| compound | case | theory | remark | segregation energy from substitutional solution in the WSi2 bulk (negative when the solute is bound) [eV] |
|---|---|---|---|---|
| Sb_Si substitutional defect at the (114) symmetric [1-10]-tilt grain boundary in C11b WSi2 | segregation site: most open Si, boundary area per solute atom = 0.82 nm² | DFT-r2SCAN | not checked against measurements | -0.93 |
| Cl substituting for Si at the coincidence interface of tetragonal WSi2(110) with N-terminated TiN(111) | substituting on the most compressed Si site, one solute atom per 0.71 nm², matched at 4:9 surface cells, rotated by 0.2°, TiN strained by 1.2% and 0.4% | DFT-r2SCAN | not checked against measurements; an idealized interface, with no sites tried inside the TiN; the solute relaxes over 1 Å off that site | -1.88 |